Calculated properties

In6WO12 (R-3), +3% biaxial strain in the (0001) plane / DFT (r2SCAN) / strain normal to the (0001) plane -2.429 %
Ga$_{2}$AlPSb$_{2}$ (Imm2, no. 44) / DFT (r2SCAN) / calculated band gap 0.6 eV
VWN$_{2}$ (P$\bar{6}$2m, no. 189) / PBEsol+DMFT / largest lasting moment of a d shell in the paramagnet 0.201 μB / largest instantaneous moment of a d shell 1.708 μB / mass enhancement of the quasiparticles 1.196
Hg$_{3}$SSe$_{2}$ (C2/c, no. 15) / DFT-PBEsol / lowest optical phonon at the zone centre (negative if imaginary) -44.56 cm⁻¹